{"formula": "KSc5As4Te2", "sg": "P-3m1", "xc": "r²SCAN", "mean atomic volume [Å³/atom]": 24}
{"formula": "TbCuSeS", "sg": "P2₁/c", "xc": "HSE06", "mean atomic volume [Å³/atom]": 20}
{"formula": "IrBe₃", "sg": "P6₃/mmc", "xc": "r²SCAN", "mean atomic volume [Å³/atom]": 10}
{"formula": "B20 chromium monogermanide", "sg": "P2₁3", "xc": "GGA-PBEsol", "mean atomic volume [Å³/atom]": 13}